According to r2SCAN+U, Ba2NiTaO6 (Fm-3m, no. 225) has a log moment slope with log volume of 2.10 and a hydrostatic bulk modulus of 138 GPa.

According to r2SCAN meta-GGA, Ca2Ag7Al3 (P2/m, no. 10) has a volume of 19.8 Å³/atom.

According to r2SCAN+rVV10, InGa4S7 (Pmn2_1, no. 31) has an elastic constant (C11) of 55.0 GPa, an elastic constant (C12) of 19.0 GPa, an elastic constant (C13) of 8.4 GPa, an elastic constant (C22) of 56.4 GPa, an elastic constant (C23) of 5.1 GPa and an elastic constant (C33) of 72.5 GPa.

According to HSE06 hybrid DFT, Rh4Sn3Te (Pm, no. 6) has a calculated band gap of 0.00 eV.

At the r2SCAN+rVV10 level, Au3Bi2Sb (Cmcm, no. 63) shows an interband ε2 (3 eV) of 17 and an interband ε2 (5 eV) of 5.5.

According to r2SCAN+U+rVV10 shifted to the HSE06 gap, Cr2O2ClF (Pmm2, no. 25) has an onset of direct absorption at 1 per μm of 3.72 eV, a calculated onset above band gap of 0.05 eV, an onset of direct absorption at 10 per μm of 4.58 eV, a direct absorption at 589 nm of 0.00 per μm and an efficiency of an ideal solar cell 0.5 μm thick by direct absorption of 0.5 %.

At the r2SCAN+rVV10 level, Nb3TeBr3Cl4 (P3m1) shows an energy above hull of 15 meV/atom, a cohesive energy of 4.29 eV/atom, a density of 4.61 g/cm³ and a formation energy with spin-orbit coupling of -1.330 eV/atom.

According to r2SCAN meta-GGA, SrCaAgGe (F-43m, no. 216) has a wavelength (dip in reflectance) of 510 nm and a reflectance (dip in reflectance) of 49 %.

According to r2SCAN+rVV10, TaNi2Te2Se (P2_1/m, no. 11) has a mean Bader basin volume (Ni) of 12.5 Å³, a mean Bader basin volume (Ta) of 14.0 Å³, a mean Bader basin volume (Te) of 32.1 Å³ and a mean Bader basin volume (Se) of 29.8 Å³.

At the r2SCAN + SOC level, C9H6Cd2Cl3N7 (P2_1, no. 4) shows a valence spin splitting of 1 meV and a conduction spin splitting of 0.00 meV.

According to r2SCAN meta-GGA, AlGe (Cm, no. 8) has an interband ε2 (3 eV) of 20 and an interband ε2 (5 eV) of 7.6.

At the r2SCAN meta-GGA level, Ca2Pd4Sn3Ge (P-4m2, no. 115) shows an electrons per atom (filled shells, Pd 4d) of 9.4, a band centre from the Fermi level (filled shells, Pd 4d) of -3.42 eV, an electrons per atom (filled shells, Sn 5s) of 1.5, a band centre from the Fermi level (filled shells, Sn 5s) of -7.64 eV, an electrons per atom (filled shells, Sn 5p) of 3.0 and a band centre from the Fermi level (filled shells, Sn 5p) of -2.91 eV.

According to r2SCAN meta-GGA, LaAu4Ga2Al (R-3m, no. 166) has a nearest neighbours (Au–Ga) of 2.60 Å, a nearest neighbours (Au–Al) of 2.62 Å and a nearest neighbours (La–Au) of 3.21 Å.

According to r2SCAN meta-GGA, MgPd2As (Cmcm, no. 63) has a states at the Fermi level of 0.31 per eV per atom.

According to r2SCAN meta-GGA, Na2ScInSi4O12 (C2, no. 5) has a mean Bader charge (Na) of 0.89 e, a mean Bader charge (Sc) of 2.16 e, a mean Bader charge (In) of 2.06 e, a mean Bader charge (Si) of 3.33 e and a mean Bader charge (O) of -1.61 e.

At the r2SCAN meta-GGA level, La2Pd3Ge2 (C2/m, no. 12) shows an elastic constant (C44) of 29.3 GPa, an elastic constant (C55) of 26.6 GPa, an elastic constant (C66) of 30.8 GPa, an elastic constant (C15) of -5.1 GPa, an elastic constant (C25) of -16.3 GPa and an elastic constant (C35) of 8.0 GPa.